DFT results

Calculations on the (100) Mg2LaSnGe surface (space group I4mm) (11.0 Å thick film) with LDA (remark: doubtful: it includes the strain energy of another functional's geometry) yield a surface energy of 1.09 J/m2.
Calculations on the (001) SrMoO4 surface (space group P21/c) (10.5 Å thick film) with HISS yield a calculated band gap of 6.39 eV.
Calculations on the point defect Zr(Hf) (site 2 of 2) in ordered HfAs0.5P0.5 (space group R3m) (1 in every 26 substituted) with PET-OMat-S (machine-learned potential) yield a substitution energy of -0.28 eV.
With WC, we obtain for Au substituting for Pb (6-fold site) in PbS (space group P21/m) (1 in 16) (remark: doubtful: it includes the strain energy of another functional's geometry) a substitution energy of 1.98 eV.
Calculations on the (110) IrCo2Ga surface (space group F-43m) (6.2 Å thick film) with r²SCAN yield a density of states within about 0.2 eV of the Fermi level of 0.588 states/eV per atom, a spin polarisation near the Fermi level of -52.20 % and a largest spin moment on one atom of 2.304 μB.
Calculations on the point defect V(Zr)^{0} in Y3Zr2N4 (space group P-3m1) (supercell size: 36 atoms, reference: pure elements) with r2SCAN+D3(BJ)-ATM yield a defect formation energy of 4.92 eV.
Calculations on a neutral Co-on-Zr antisite in ZrFeCoGa (space group F-43m) (32-atom cell) with BEEF-vdW yield a density of states within about 0.4 eV of the Fermi level of 0.749 states/eV per atom, a spin polarisation near the Fermi level of -3.32 %, a net spin moment of the cell of 4.5 μB and a largest spin moment on one atom of 1.891 μB.
Calculations on H3SeBr (space group R3m) with rev-vdW-DF2 (remark: doubtful: it relaxed to a cell whose proportions differ from the given one's by over 8%) yield a shear modulus (Hill average) of 8.19 GPa, a Young's modulus (Hill average) of 21.09 GPa, an elastic constant C11 of 39.08 GPa, an elastic constant C12 of 13.80 GPa, an elastic constant C13 of 12.54 GPa and an elastic constant C33 of 14.33 GPa.
With LDA, we obtain for Mo4GaGeC2 (space group P-6m2) a calculated band gap of 0.00 eV.
Calculations on the point defect Ge(Si)^{0} (next to 5 Si and 5 W) in W3GeSi5 (space group Fmm2) (periodic cell with 27 atoms) with r²SCAN yield a mean outward shift of the defect site's first shell of neighbours of 0.022 Å and a largest shift of a host atom of 0.030 Å.
Calculations on Sr2IrAuIn4 (space group Pm) with HISS yield a calculated band gap of 0.00 eV.
With PBEsol, we obtain for Zr4Ta2Si3C2 (space group C2) an energy of formation of -0.41 eV/atom.
With r2SCAN-L, we obtain for CsLi2Sb (space group Pmmn) a calculated smallest direct gap of 1.111 eV.
With rigid-ion Morse (force field), we obtain for SrCa5O6 (space group C2/m) a shear modulus (Hill average) of 60.35 GPa, a Young's modulus (Hill average) of 153.0 GPa, a Poisson's ratio (Hill average) of 0.268, a longitudinal speed of sound in a polycrystal of 7.117 km/s, a transverse speed of sound in a polycrystal of 4.007 km/s and an elastic Debye temperature of 548.9 K.
Calculations on the point defect Ge(B) (next to 3 N) in B5N4As (space group Imm2) (1 in every 25 substituted) with PBEsol yield a density of states within about 0.4 eV of the Fermi level of 0.047 states/eV per atom.
With PBEsol, we obtain for a (110)-cut slab of RhPt2Al3 (approx. thickness 8 Å, Ti instead of the outermost Al) a mean distance to the nearest neighbour of 2.582 Å, a height between the outermost atoms of 6.567 Å and a distance from a replaced site to the nearest atom of the rest of the film of 2.598 Å.
With r²SCAN, we obtain for the point defect Tl(i)^{0} in Tl3CoCl5 (space group I4/mcm) (supercell size: 36 atoms, reference: pure elements) a defect formation energy of 0.95 eV.
With r2SCAN+rVV10, we obtain for Fe substituting for Si in sillimanite (Al2SiO5) (space group Pnma) (1 in 4) a calculated gap between filled and empty levels of 0.530 eV.
Calculations on the point defect V(Se)^{0} (site 7 of 8) in a sheet of ordered MoSe1.6Te0.4 (periodic cell with 30 atoms) with PBEsol yield an ionization energy of 5.17 eV.
With HSE12, we obtain for the point defect V(La)^{0} in LaNi4Si (space group Cmmm) (periodic cell with 36 atoms) a density of states within about 0.4 eV of the Fermi level of 0.330 states/eV per atom.
Calculations on CoPtPdNi (space group I-4m2) with PBEsol yield a bulk modulus of 233 GPa.
With rev-vdW-DF2, we obtain for the (100) HfPtPd2 surface (space group I4/mmm) (4.0 Å thick film) a work function of 4.71 eV.
With PBEsol, we obtain for ordered ScP0.5Sb0.5 (space group P4/mmm) a density of states within about 0.4 eV of the Fermi level of 0.166 states/eV per atom.
Calculations on the (10-11) surface of BaBi2O6 (space group P-31m) (7.4 Å film) with HSE06 yield a surface energy of 0.64 J/m2.
Calculations on ordered Hf0.5Zr0.5Ag (space group Cmm2) with HSE06 yield a volume of 19.8 Å³/atom.
Calculations on MgPt4Ni4 (space group I4/mmm) with PBEsol yield a density of 14.69 g/cm³, a mean distance to the nearest neighbour of 2.567 Å, a lattice constant a of 7.998 Å, a lattice constant c of 3.674 Å and a mean distance from Ni to its 12 nearest neighbours of 2.630 Å.
Calculations on Ru3NiAl4 (space group Pmmm) with r²SCAN yield a lattice constant a of 3.009 Å, a lattice constant b of 4.139 Å and a lattice constant c of 8.298 Å.
With r²SCAN, we obtain for the point defect Li(i)^{0} in TaMo2Si2C5 (space group P3m1) (supercell size: 40 atoms, reference: pure elements) a defect formation energy of 0.00 eV.
Calculations on the point defect Sb(Pt)^{0} (next to 11 Pt and 1 Sb) in Pt8Sb (space group I4/mmm) (periodic cell with 27 atoms) with r2SCAN+rVV10+SOC yield a density of states within about 0.4 eV of the Fermi level of 0.745 states/eV per atom.
Calculations on ordered Hf0.8Zr0.2Fe (space group P4/mmm) with SCAN+rVV10 yield a density of states within about 0.2 eV of the Fermi level of 0.249 states/eV per atom.
With HSE06, we obtain for Fe2Ni7 (space group P-31m) a density of states within about 0.4 eV of the Fermi level of 0.218 states/eV per atom, a spin polarisation near the Fermi level of -27.85 % and a largest spin moment on one atom of 3.280 μB.
With PET-OMat-S (machine-learned potential), we obtain for the point defect V(Mn)^{0} in MnCu4ZnAl2 (space group P4/mmm) (supercell size: 32 atoms, reference: pure elements) a defect formation energy of 0.87 eV.